First-principles data

1. substitutionally Mo-doped Zn₂SnO₄ (P₄₁₂₂) (6.25% of Zn sites, 1.5×10²¹ cm⁻³), uncharged dopants in a regular array, each next to 6 oxygen atoms, r2SCAN lattice as before doping, SOC ignored: r2SCAN (remark: not checked against measurements) share of the conduction band edge on Mo 4.8 %, spin splitting of the conduction band edge (minority minus majority) 0.008 eV
2. cluster of 6 Nb atoms on freestanding single-layer MoS₂ with one S vacancy per 16 top-layer S sites, adsorbed without reacting with the surface: rev-vdW-DF2 (remark: the same calculation in r2SCAN+rVV10 missed its lab check; rests on an intact structure that is metastable against reacting with the surface; the flat form isn't level) energy of the heaped or upright form less the flat-lying form -1.41 eV